Calculated properties

[HSE06] Li6PO5Br (F-43m), on the lattice of Li6PO5Cl: theoretical band gap Eg = 7.12 eV
[MN12-SX] O4 Tl3 V1 (Imm2, No. 44): theoretical band gap Eg = 3.40 eV
[HSE06] Ca1 Ni1 Sn1 (P4/nmm, No. 129): theoretical band gap Eg = 0.00 eV
[HSE06] Bi2 Cu1 O6 Ru1 (R3, No. 146), at 4 GPa (remark: not the ground state; doubtful): theoretical band gap Eg = 0.93 eV